Simulation summary

ilmenite-type NbLiO3 (space group R-3, rhombohedral) by PBE => energy relative to the R-3c phase -11.97 meV atom⁻¹